Computed values

Formula & Space group & Theory & Result \\
\hline
trigonal RbMgRuCl$_6$ & #149 & r2SCAN+rVV10 & nearest-neighbour Ru–Cl distance 2.37 Å; nearest-neighbour Mg–Cl distance 2.49 Å; nearest-neighbour Rb–Cl distance 3.23 Å \\
tetragonal La$_2$Ag$_3$InAl$_4$ & #115 & DFT (r2SCAN) & nearest-neighbour Ag–Al distance 2.53 Å; nearest-neighbour In–Al distance 2.74 Å; nearest-neighbour La–Al distance 3.38 Å \\
monoclinic PbSe$_6$Br$_2$ & #12 & r2SCAN+rVV10 & shortest Se–Se bond length 2.37 Å; nearest-neighbour Pb–Br distance 3.00 Å \\
monoclinic KIn$_5$Cl$_6$ & #12 & r2SCAN+rVV10 & nearest-neighbour In–Cl distance 2.90 Å; nearest-neighbour K–Cl distance 2.98 Å \\
triclinic KReH$_2$Br$_8$ & #2 & r2SCAN+rVV10 & nearest-neighbour H–Br distance 1.45 Å; nearest-neighbour Re–Br distance 2.46 Å; nearest-neighbour K–Br distance 3.28 Å \\
YSc2 & Cmcm & DFT (r2SCAN) & shortest Sc–Sc bond length 3.38 Å; nearest-neighbour Y–Sc distance 3.38 Å \\
K2Cu3P4O12F4 & P21/c & DFT (r2SCAN) & nearest-neighbour P–O distance 1.51 Å; nearest-neighbour P–F distance 1.57 Å; nearest-neighbour Cu–O distance 1.91 Å; nearest-neighbour K–O distance 2.70 Å \\
monoclinic Ag$_4$Ni$_3$Sb$_2$O$_{10}$ & #12 & r2SCAN+U & nearest-neighbour Sb–O distance 1.98 Å; nearest-neighbour Ni–O distance 2.07 Å; nearest-neighbour Ag–O distance 2.09 Å \\
tetragonal SrPd$_4$As$_3$ & #123 & DFT (r2SCAN) & nearest-neighbour Pd–As distance 2.53 Å; nearest-neighbour Sr–As distance 3.31 Å \\
monoclinic Na$_3$Ca$_2$RuO$_6$ & #12 & DFT (r2SCAN) & nearest-neighbour Ru–O distance 1.99 Å; nearest-neighbour Ca–O distance 2.31 Å; nearest-neighbour Na–O distance 2.34 Å \\
tetragonal CaInSb & #139 & r2SCAN+rVV10 & nearest-neighbour Ca–Sb distance 3.18 Å; shortest In–In bond length 3.21 Å \\
Ba3Ga5 & Cmcm & DFT (r2SCAN) & shortest Ga–Ga bond length 2.64 Å; nearest-neighbour Ba–Ga distance 3.41 Å \\
orthorhombic Zr$_5$In$_3$ & #65 & DFT (r2SCAN) & nearest-neighbour Zr–In distance 3.10 Å; shortest Zr–Zr bond length 3.10 Å \\
rhombohedral ordered LaSe$_{0.5}$S$_{0.5}$ & #166 & r2SCAN+rVV10 & nearest-neighbour La–S distance 2.91 Å; nearest-neighbour La–Se distance 3.07 Å \\
tetragonal MgNi$_7$Sb$_2$ & #139 & DFT (r2SCAN) & nearest-neighbour Mg–Ni distance 2.54 Å; shortest Ni–Ni bond length 2.54 Å; nearest-neighbour Ni–Sb distance 2.54 Å \\
tetragonal CaY$_2$In$_9$ & #123 & DFT (r2SCAN) & nearest-neighbour Y–In distance 3.25 Å; nearest-neighbour Ca–In distance 3.27 Å; shortest In–In bond length 3.27 Å \\
triclinic C$_{15}$H$_{11}$Cl$_2$N$_3$O$_2$S & #2 & r2SCAN+rVV10 & nearest-neighbour C–Cl distance 1.73 Å \\
Ba2CaMnV2F14 & C2/c & r2SCAN+U & nearest-neighbour V–F distance 1.89 Å; nearest-neighbour Mn–F distance 2.05 Å; nearest-neighbour Ca–F distance 2.23 Å; nearest-neighbour Ba–F distance 2.68 Å \\
orthorhombic CaLa$_4$Bi$_5$ & #71 & r2SCAN+rVV10 & nearest-neighbour La–Bi distance 3.27 Å; nearest-neighbour Ca–Bi distance 3.30 Å \\
tetragonal Sr$_3$Au & #123 & DFT (r2SCAN) & nearest-neighbour Sr–Au distance 3.32 Å; shortest Sr–Sr bond length 3.61 Å \\
cubic C$_3$H$_3$MnNaO$_6$ & #198 & r2SCAN+U+rVV10 & nearest-neighbour H–C distance 1.11 Å; nearest-neighbour C–O distance 1.25 Å; nearest-neighbour Mn–O distance 2.19 Å; nearest-neighbour Na–O distance 2.32 Å \\
trigonal CsBiSnCl$_6$ & #149 & r2SCAN+rVV10 & nearest-neighbour Bi–Cl distance 2.72 Å; nearest-neighbour Sn–Cl distance 2.84 Å; nearest-neighbour Cs–Cl distance 3.43 Å \\
rhombohedral ZnSn$_2$Bi & #160 & r2SCAN+rVV10 & nearest-neighbour Zn–Sn distance 2.79 Å; nearest-neighbour Sn–Bi distance 3.16 Å \\
orthorhombic YSc$_3$Ga$_2$ & #26 & DFT (r2SCAN) & nearest-neighbour Sc–Ga distance 2.74 Å; nearest-neighbour Y–Ga distance 3.05 Å \\